Computed values

We ran G0W0 with spin-orbit coupling on orthorhombic LiIn2Al3S8 (space group Imm2) and found that its calculated E_gap is 2.77 eV.
We ran evGW0 on orthorhombic SnGe3O8 (space group Immm) and found that its calculated E_gap is 4.05 eV.
When orthorhombic BAsO3 (space group Pna2_1) is calculated with G0W0 with spin-orbit coupling, the calculated E_gap is 7.96 eV.
When NaScTi15O32 (space group Pmm2) is calculated with B3LYP, the calculated E_gap is 4.88 eV.
When triclinic SrLaNb2O3N3 (space group P1) is calculated with HSE06, the calculated E_gap is 2.84 eV.
When rhombohedral SrAl2O(BO3)2 (space group R32) is calculated with HSE06, the calculated E_gap is 6.39 eV.
When triclinic LiAg2SbSeS3 (space group P1) is calculated with r²SCAN, the calculated E_gap is 1.02 eV.
When tetragonal LiBe2InTe4 (space group I-4) is calculated with HSE06, the calculated E_gap is 2.04 eV.
When Sc15Ru20In4Ga (space group P1) is calculated with r²SCAN, the calculated E_gap is 0.00 eV.
When triclinic GeTe2Se2S6O18F6 (space group P-1) is calculated with HSE06+D3, the calculated E_gap is 2.11 eV.
When trigonal Ra3Sc2IrO9 (space group P-3m1) is calculated with HSE06, the calculated E_gap is 1.35 eV.
We ran r²SCAN on monoclinic Ra2PdV2O8 (space group C2/m) and found that its calculated E_gap is 1.91 eV.